Hf3Mn2Si3 (P63/mcm, No. 193) | DFT-r2SCAN | largest local moment 3.20 Bohr magnetons | saturation magnetization 0.00 T | Fermi-level spin polarization magnitude 0.0 % | energy of the lowest non-ferromagnetic order relative to the ferromagnetic state -18.9 meV per magnetic atom
tantalum oxide trifluoride (TaOF3) (I-4, No. 82) | r2SCAN+rVV10 | magnetic moment per atom 0.00 μB per atom